Simulation summary

| crystal | system | method | remark | result |
|---|---|---|---|---|
| polar orthorhombic (Pca21) Hf0.5Zr0.5O2 with La on 6.25% of the cation sites and Ta on 6.25% of the cation sites | stress-free, one quasi-random Hf14Zr14La2Ta2O64 cell, uniform polarization reversal with the polar and spacer layers swapping roles | PBEsol | not checked against measurements | E_reversed − E_initial (dopants fixed in place) -3.9 meV per formula unit; spontaneous polarisation along c, taken as half the switched charge 52.4 μC cm⁻² |
| Hf0.5Zr0.5O2:Ti (Pca2₁, Ti on 6.25% of cation sites) | (111) film at 0% biaxial strain, one quasi-random Hf15Zr15Ti2O64 cell, uniform polarization reversal with the polar and spacer layers swapping roles | r²SCAN+rVV10 | not checked against measurements | E_reversed − E_initial (dopants fixed in place) 0.0 meV per formula unit; spontaneous polarisation along c, taken as half the switched charge 53.4 μC cm⁻²; out-of-plane Ps 31.1 μC cm⁻² |
| polar Pca2₁ ZrO2 with cation-site fractions of 6.25% In and 6.25% Ta | stress-free, one quasi-random Zr28In2Ta2O64 cell, uniform polarization reversal with the polar and spacer layers swapping roles | LDA | not checked against measurements | E_reversed − E_initial (dopants fixed in place) 1.4 meV per formula unit; spontaneous polarisation along c, taken as half the switched charge 56.3 μC cm⁻² |
| ferroelectric orthorhombic (Pca2_1) HfO2 with 3.12% uncompensated oxygen vacancies (per O site) | (001) film at 0% biaxial strain, Hf32O62 cell, uniform polarization reversal with the polar and spacer layers swapping roles | r2SCAN | not checked against measurements | E_reversed − E_initial (dopants fixed in place) 14.8 meV per formula unit; spontaneous polarisation along c, taken as half the switched charge 52.5 μC cm⁻² |